Sn₂Ir₂Ag [P3̄m1] was studied in r²SCAN, where its formation energy from the elements equals -0.05 eV/atom.
Ba3La [Fm-3m] was studied in r²SCAN, where its calculated band-gap energy equals 0.00 eV.
Within rSCAN, AlZnPdRh [P4mm] (external pressure of 12 GPa) is found to have a calculated band-gap energy of 0.00 eV.
Within WC, BaSrCd2F8 [Cm] is found to have a formation energy from the elements of -3.23 eV/atom.
Within PBEsol, BiCa₄S₂I [I4/mmm] is found to have a cell volume per atom of 27.8 Å3/atom.
AlLa2Y [I-4m2] was studied in HSE06, where its formation energy from the elements equals -0.15 eV/atom.
Within HSE06, ordered In₀.₇₅Al₀.₂₅As [P3m1] (-0.75% (0001) biaxial strain) is found to have a lattice strain perpendicular to the (0001) planes of 0.381 %.
Al₂In₂N₃As [Pmm2] was studied in r²SCAN (remark: without LO-TO splitting), where its top zone-centre optical mode equals 613 cm-1.
SnZrBa₂O₆ [Fm3̄m] was studied in MACE-MPA-0 (machine-learned potential) (remark: without LO-TO splitting), where its top zone-centre optical mode equals 716 cm-1.
Al₂InNP₂ [Imm2] (+1.5% (001) biaxial strain) was studied in PET-OMat-S (machine-learned potential), where its cell volume per atom equals 18.9 Å3/atom.
Within GFN1-xTB (tight binding), ordered Si₀.₅Ge₀.₅ [P4₃22] (+2.4% [001] uniaxial strain) is found to have a cell volume per atom of 23.3 Å3/atom.
Within BEEF-vdW, TlIrNbLi [F4̄3m] is found to have a formation energy from the elements of -0.10 eV/atom.
SbO2At [Cmcm] (+1% biaxial strain in the (001) plane) was studied in HSE06+D3(BJ), where its calculated band-gap energy equals 0.00 eV.
GaAuS₂ [P4₂/m] was studied in r2SCAN+rVV10, where its calculated band-gap energy equals 3.08 eV.
PbSnZnBeSb₄ [I4̄] was studied in HSE06, where its cell volume per atom equals 30.3 Å3/atom.
Within r²SCAN, RhV [Cmmm] is found to have a lowest q = 0 optical phonon frequency ν_opt (minus sign if imaginary) of 142.2 cm-1.
Within PET-OMat-S (machine-learned potential), Bi₂ZrCa [R3̄m] (+2.4% strain along the [11̄00] axis, no transverse cell relaxation) is found to have a lowest q = 0 optical phonon frequency ν_opt (minus sign if imaginary) of 81.16 cm-1.
Within HSE06, rock-salt tantalum(IV) carbide is found to have a DOS near E_F (about ±0.4 eV) of 0.244 states/eV per atom.
KCl₂F [P4/mmm] was studied in LDA, where its static dielectric constant equals 18.6.
Within LDA, BiPbCu [F4̄3m] is found to have a C44 of 7.26 GPa, a Poisson's ratio ν_H in the Hill approximation of 0.394, a polycrystalline longitudinal elastic wave velocity v_l of 2.866 km/s, a v_t (polycrystal) of 1.199 km/s and a Debye characteristic temperature from elastic data of 139.7 K.
AuRbH₂I₄ [I222] (with the lattice vectors of RbAgH₂I₄) was studied in HISS, where its calculated E_g^dir equals 3.666 eV.
Within r2SCAN+D3(BJ)-ATM, SnCaAs₂ [I4̄2d] is found to have a lowest q = 0 optical phonon frequency ν_opt (minus sign if imaginary) of 62.33 cm-1.
gittinsite (ZrCaSi₂O₇) was studied in LDA (remark: doubtful: it includes the strain energy of another functional's geometry), where its formation energy from the elements equals -3.48 eV/atom.
PbCa₂Se₃ [P3̄m1] was studied in r²SCAN, where its electron band mass equals 0.27 mₑ.